Calculated properties

r2SCAN meta-GGA predicts that ScNi2Ge (space group P63/mmc) has a formation energy from the elements of -0.64 eV atom⁻¹.

r2SCAN meta-GGA gives CaCl4Cs2 (space group I4/mmm, tetragonal) a formation energy from the elements of -2.52 eV atom⁻¹.

r2SCAN meta-GGA predicts that TiPd2Cu (space group I4/mmm) has a formation energy from the elements of -0.53 eV atom⁻¹.

r2SCAN+D4 predicts that F32H16N16O48TaXe15 (space group Cm, monoclinic) has a formation energy from the elements of -0.65 eV atom⁻¹.

r2SCAN+rVV10 predicts that Ti6C5 (space group C2/m) has a formation energy from the elements of -1.01 eV atom⁻¹.

DFT (PBEsol) gives TeZr3 (space group I-4, tetragonal) a formation energy from the elements of -0.57 eV atom⁻¹.

r2SCAN meta-GGA predicts that As2Cd2Sr (space group P-3m1, trigonal) has a formation energy from the elements of -0.79 eV atom⁻¹.

r2SCAN meta-GGA gives NaPd2 (space group Fd-3m, cubic) a formation energy from the elements of -0.18 eV atom⁻¹.

r2SCAN meta-GGA gives RbBiO3 (space group R-3) a formation energy from the elements of -1.26 eV atom⁻¹.

r2SCAN meta-GGA gives FeTi2O5 (ferrous dititanate) (space group C2/c, monoclinic) a formation energy from the elements of -2.82 eV atom⁻¹.

r2SCAN meta-GGA gives KP2Ru2 (space group I4/mmm, tetragonal) a formation energy from the elements of -0.74 eV atom⁻¹.

DFT (PBEsol) predicts that FePZr (space group Pnma, orthorhombic) has a formation energy from the elements of -1.19 eV atom⁻¹.

r2SCAN meta-GGA predicts that AsCu3S2Se2 (space group C2, monoclinic) has a formation energy from the elements of -0.24 eV atom⁻¹.

r2SCAN+rVV10 gives Ca4N2S (space group I4_1/amd, tetragonal) a formation energy from the elements of -1.38 eV atom⁻¹.

r2SCAN+rVV10 predicts that K2Ca2Si2O7 (space group P-31m) has a formation energy from the elements of -3.01 eV atom⁻¹.

r2SCAN meta-GGA gives P2Sr (space group P2_1/c, monoclinic) a formation energy from the elements of -0.95 eV atom⁻¹.